Computed values

CaGa5Ir2 (space group Immm, orthorhombic) was studied in r²SCAN, where its states at Fermi level with spin-orbit coupling equals 0.36 per eV per atom.
Ce5S6Th (space group C2/m, monoclinic) was studied in r²SCAN, where its states at Fermi level with spin-orbit coupling equals 0.82 per eV per atom.
MgPt6Sb (space group P4/mmm) was studied in r²SCAN, where its states at Fermi level with spin-orbit coupling equals 0.45 per eV per atom.
VSiTe (space group P4/nmm) was studied in r2SCAN+rVV10, where its states at Fermi level with spin-orbit coupling equals 0.63 per eV per atom.